formula, space group, case, theory, remark, "binding energy to the dislocation (positive if they attract, Fermi level 0.76 eV above the valence band) [eV]", "binding energy to the dislocation (positive if they attract, Fermi level 2.61 eV above the valence band) [eV]"
C1 Si1, #186, "Cr_Si at the Si core of the basal-plane 90° Shockley partial dislocation, 4H polytype, Burgers vector 1/3⟨1-100⟩, line along ⟨11-20⟩, glide plane (0001), core structure: glide set, with the single-period reconstruction, one defect per 12.3 Å of line", HSE06 on r2SCAN geometries, the same calculation in r2SCAN missed its lab check in Si, 1.54, 1.65